compound & system & theory & remark & result \\
\hline
a-HfO$_{2}$ (6.7 OH/nm²) & reaction HfCl4 → HfCl3* + Cl* at a full inhibitor layer of pinacolborane (bound by HBpin + H* → BC6H12O2* + H2; 3.3 per nm²), 1.19 nm² supercell & HSE06-D3(BJ)//r2SCAN+rVV10 & not checked against measurements; one patch of a glass that a learned potential made; the top may be a constrained point on the way into the layer & transition-state energy (relative to the separated reactants) 2.85 eV; shift of the transition-state energy by the inhibitor (inhibited less uninhibited surface, each at its best site) 5.22 eV \\
bare Ru(0001) & reaction RuO4 → RuO3* + O* at a full inhibitor layer of octylphosphonic acid (bound by OctPO3H2 → PC8H18O3* + ½ H2; 5.7 per nm²), less one molecule per cell,, 1.57 nm² cell & r2SCAN+rVV10 & not checked against measurements; a structure isn't fully relaxed; from a constrained structure, not a true saddle; other bonds change too; the reference layer relaxed to a lower form; the top may be a constrained point on the way into the layer & transition-state energy (relative to the separated reactants) -1.07 eV; shift of the transition-state energy by the inhibitor (inhibited less uninhibited surface, each at its best site) 4.19 eV \\
bare Cu(111) slab & reaction [C4H9S]* + Ru(PhEt)(Et-chd) → [C4H9S]Ru(PhEt)* + Et-chd (Ru(PhEt)(Et-chd) = (1-ethyl-1,4-cyclohexadiene)(ethylbenzene)ruthenium) at a full inhibitor layer of butanethiol (bound by BuSH → C4H9S* + ½ H2; 6.1 per nm²), 1.48 nm² supercell & optB88-vdW//r2SCAN+rVV10 & not checked against measurements; from a constrained structure, not a true saddle; its electronic state is in doubt & transition-state energy (relative to the separated reactants) 7.01 eV; activation barrier (from the adsorbed state) 7.86 eV \\
a-SiO$_{2}$ (4.1 OH/nm²) & reaction O-[C5H10F3Si]* + HfCl4 → O-HfCl3* + [C5H10F3Si]Cl at a full inhibitor layer of (dimethylamino)dimethyl(3,3,3-trifluoropropyl)silane (bound by SiMe2(C2H4CF3)(NMe2) + H* → SiC5H10F3* + C2H7N; 2.1 per nm²), less one molecule per cell,, 1.45 nm² supercell & HSE06-D3(BJ)//r2SCAN+rVV10 & not checked against measurements; one patch of a glass that a learned potential made; the slab has a lower form & transition-state energy (relative to the separated reactants) 0.27 eV; activation barrier (from the adsorbed state) 1.27 eV; reaction energy (from the separated reactants to the adsorbed products) -0.94 eV; reaction energy (from the separated reactants to the separated products) -0.23 eV \\
bare W(110) slab & reaction [C6H6N]* + HfCl4 → Cl* + [C6H6N]HfCl3* at a full inhibitor layer of aniline (bound by aniline → C6H6N* + ½ H2; 2.7 per nm²), 1.48 nm² supercell & rev-vdW-DF2//r2SCAN+rVV10 & not checked against measurements; from a constrained structure, not a true saddle & transition-state energy (relative to the separated reactants) -0.52 eV \\
clean (100)-oriented TiN surface & reaction NiCp2 → C10H9Ni* + H* (by C-H scission, with the H going to the surface's N; NiCp2 = bis(cyclopentadienyl)nickel), 1.16 nm² supercell & RPBE//r2SCAN+rVV10 & r2SCAN+rVV10 missed its lab check on barriers; a higher saddle may lie on the way; a lower path may exist & transition-state energy (relative to the separated reactants) 1.47 eV \\